DFT results

PBEsol on HSE06 geometries run on monoclinic ZrO2 in P21/c, (Ca_Zr + Cl_O) complex, charge 0, spin 1/2, on the O site with 3 Zr at a mean 2.09 Å, about C1 symmetry, nucleus: Cl with 3 O at 2.43 to 2.68 Å, 3 Zr at 2.48 to 2.87 Å and 1 Ca at 2.59 Å, part of the defect, 2.43 Å from the atom with the most spin (remark: this charge is never the stable one) finished: CQ(³⁵Cl) = 14.5 MHz, Voronoi spin population of the atom = 0.171 electrons